First-principles data

FrSnAs [P63mc], (10-10) surface, 7.3 Å film; PBEsol; E_vac − E_CBM 2.64 eV
CdZnTe2 [#26], (110)-oriented surface, 7.7 Å thick; r2SCAN; E_vac − E_CBM 3.55 eV
Pb2Bi2S5 [#164], 2D form, 2-layer; HSE06; E_vac − E_CBM 5.12 eV
Tl2PdClBr3 [#38], (010)-oriented surface, 20.2 Å thick; mBEEF; E_vac − E_CBM 4.04 eV
Cd2Zn2Se3Te [R3m], (11-20) surface, 10.5 Å film; vdW-DF3-opt2; E_vac − E_CBM 4.50 eV
zinc bromide [#122], (110)-oriented surface, 8.2 Å thick; PBEsol; E_vac − E_CBM 3.88 eV
In2AlP3 [#36], (110)-oriented surface, 4.0 Å thick; PBEsol; E_vac − E_CBM 3.55 eV
Ni2Ge3O8 [#12], (100)-oriented surface, 4.7 Å thick; r2SCAN+rVV10; E_vac − E_CBM 3.83 eV